Crystal, Symmetry, Case, observed, Theory, Calculated band gap [eV]
tetragonal Ni3Fe, #123, "(110) slab, 7.0 Å film", -, HSE06, 0.00
orthorhombic Hf2ZrN, #65, "(100) slab, 7.2 Å film", -, HSE06, 0.00
triclinic TiRhPtPd, #2, -, -, HISS+SOC, 0.00
cubic Rb2ZrBr6, #225, "(111) slab, 6.1 Å film", -, HISS, 4.65
tetragonal Pd4Ag3Ga, #139, "(100) slab, 10.4 Å film", -, PBEsol, 0.00
monoclinic AgGaSTe, #9, "(010) slab, 12.7 Å film", -, HSE06, 2.17
SnBiSe3, P21/m, -, -, PBEsol, 0.00
CuSe2Cl, P21/c, "sheet, 5 layers", "bulk CuSe2Cl (P21/c): optical gap = 1.6 eV (single crystal, 298 K, spectral reflectance)", r2SCAN+D3(BJ), 0.74